Within r2SCAN, CaSc2FeO6 [R-3] is found to have a largest spin moment on one atom of 1.875 μB. Within PBEsol, Rb2CuBrCl2I [Amm2] (remark: not the ground state; doubtful: two programs disagree under PBEsol) is found to have a largest spin moment on one atom of 0.391 μB. Within MS-PBEl, NiO [I4/mmm] (spins up-up-down) is found to have a largest spin moment on one atom of 1.618 μB. As measured, NiO (Fm-3m) has an ordered moment of 1.8 μB (for Ni, neutron diffraction). zircon-type gadolinium vanadate (+1% [110] uniaxial strain) was studied in r2SCAN, where its largest spin moment on one atom equals 6.750 μB. YNi2TaO6 [R3] (in the ScNi2TaO6 lattice) was studied in PBEsol+U, where its largest spin moment on one atom equals 1.752 μB. Within HSE06, V2MoO6 [P-31m] (in the Ta2MoO6 lattice) is found to have a largest spin moment on one atom of 1.719 μB. CsNiRhCl6 [P-31m] (shear strain of +3% between the [11-20] and [1-100] directions) was studied in PBEsol, where its largest spin moment on one atom equals 1.213 μB, its energy relative to the unstrained cell equals -0.696 meV/atom and its shear stress equals 0.213 GPa. molybdenum trifluoride [Pm-3m] was studied in LDA, where its largest spin moment on one atom equals 0.000 μB. In experiments on MoF3 (rhombohedral VF3 type, R-3c), the ordered moment is 3 μB (for Mo, approximate, neutron diffraction).